Calculated properties

Compound; Symmetry; Functional; Nearest neighbours (Se–O) [Å]; Nearest neighbours (Mo–O) [Å]; Nearest neighbours (La–O) [Å]
La2MoO4(SeO3)2; P-1; r2SCAN; 1.68; 1.75; 2.46